ZrVSn (P4/nmm) by PBEsol (remark: without LO-TO splitting) → highest-frequency Γ mode without LO–TO splitting 298 cm⁻¹
ThSi2-type YSi2 (I41/amd) by r²SCAN (remark: without LO-TO splitting) → highest-frequency Γ mode without LO–TO splitting 428 cm⁻¹
HfRuCuSi2 (I-4m2), +2.25% equibiaxial strain in (001), other strain components zero by r²SCAN (remark: without LO-TO splitting) → highest-frequency Γ mode without LO–TO splitting 500 cm⁻¹
MnAg2SnTe4 (I-42m) by MACE-MPA-0 (machine-learned potential) (remark: without LO-TO splitting) → highest-frequency Γ mode without LO–TO splitting 173 cm⁻¹
FePdPt2 (P4/mmm), +1.5% strain applied along the [110] axis by N12 (remark: without LO-TO splitting) → highest-frequency Γ mode without LO–TO splitting 213 cm⁻¹
chalcopyrite ZnSnAs2, (001)-plane biaxial strain: -0.5% by PBEsol (remark: without LO-TO splitting) → highest-frequency Γ mode without LO–TO splitting 241 cm⁻¹
α-BiFeO3, -0.5% strain applied along the [0001] axis by PBEsol (remark: without LO-TO splitting) → highest-frequency Γ mode without LO–TO splitting 563 cm⁻¹; vs experiment: unstrained BiFeO3 (R3c): highest zone-centre phonon = 598.84 cm⁻¹ (E mode, highest Raman-active mode)
InAlAsSb (Pmm2) by PET-MAD-S 1.6 (machine-learned potential) (remark: without LO-TO splitting) → highest-frequency Γ mode without LO–TO splitting 346 cm⁻¹